With PBE0, we obtain for a neutral Al-site vacancy (site 3 of 5) in Al₅P₂As₃ in R3m (70-atom cell) a calculated max. energy gap near EF of 1.496 eV, a calculated occupied-unoccupied gap of 1.363 eV, a cell spin magnetic moment of 3 Bohr magnetons and a maximum spin magnetic moment on a single atom of 0.289 Bohr magnetons.
Calculations on neutral S on the Mo site in TiMoS₃Se in P3m1 (24-atom cell, from the pure elements) with r2SCAN (remark: doubtful: it includes the strain energy of another functional's geometry) yield a ΔEf of 6.14 eV.